[DD-PBE0 on HSE06 geometries] wurtzite AlN (P63mc), vanadium (V, which isn't a vacancy) on Al's site, charge -1, spin 3/2, about C1 symmetry, nucleus: Al with 4 N at 1.84 to 1.91 Å, 3.14 Å from the atom with the most spin (remark: the isotropic part lacks core polarization): a_iso(²⁷Al) = 5.46 MHz, ²⁷Al anisotropic hyperfine constant b (A∥ = a + 2b) = 0.48 MHz